[DFT-r2SCAN] triclinic ZnMg3Si4N8 [P1, No. 1] (remark: doubtful: it includes the strain energy of another functional's geometry): formation enthalpy = -1.27 eV per atom
[DFT (LDA)] cotunnite (PbCl2) [Pnma], Au substituting for Pb, 1 in 8 (remark: doubtful: it includes the strain energy of another functional's geometry): substitution energy = 4.10 eV